First-principles data

- MgTiO3 (space group R-3), R-3 order with 62% unlike pairs: PBEsol energy per atom referenced to the R-3-ordered phase with 25% unlike pairs 85.72 meV atom⁻¹
- BeCu2ZrS4 (space group P1): HSE06 relative energy E_rel (reference: I-42m ordering) -22.79 meV atom⁻¹
- MgSc2Te4 (space group Ama2): v2-sregTM mh* (harmonic average over directions) 1.538 mₑ
- NaScW2O8 (space group P-3m1), on the lattice of NaAlW2O8: MS0 threshold energy for strong absorption (10 per micrometer) 4.819 eV, optical reflectivity at a wavelength of 589 nm 11.75 %, n at 589 nm 2.043, extinction coefficient k at 589 nm 0.000, n at 193 nm 2.062, extinction coefficient k at 193 nm 1.080
- TaNi7 (space group Fm-3m), +3% uniaxial strain along [110]: WC D(E) averaged from about 0.2 eV below to about 0.2 eV above EF 1.249 states/eV per atom, spin polarisation in the vicinity of the Fermi level -26.02 %, maximum local spin moment 0.370 μB
- Pb3Cd2S5 (space group I4/mmm), +0.75% biaxial strain in the (100) plane: r2SCAN electron effective mass 0.27 mₑ
- Pb2GaNbO6 (space group Fm-3m): r2SCAN mh* (harmonic average over directions) 0.486 mₑ
- Ti2Se3Te (space group P-6m2), on the lattice of Mo2Se3Te: TASK D(E) averaged from about 0.4 eV below to about 0.4 eV above EF 0.522 states/eV per atom
- MgLaIrGe2 (space group F222), F222 order: MACE-MPA-0 (machine-learned potential) enthalpy of formation -0.7 eV per atom
- CaIr5 (space group P6/mmm), on the lattice of CaCo5: LDA (VWN) D(E) averaged from about 0.2 eV below to about 0.2 eV above EF 0.998 states/eV per atom
- Nb3Co4Al (space group P4/mmm): PBEsol+DMFT calculated band-gap energy 0.0 eV
- Pt2Cu3Au3 (space group Pm), Pm order with 33% unlike pairs: r2SCAN D(E) averaged from about 0.2 eV below to about 0.2 eV above EF 0.365 states/eV per atom, energy per atom referenced to the P2/m-ordered phase with 67% unlike pairs 44.19 meV atom⁻¹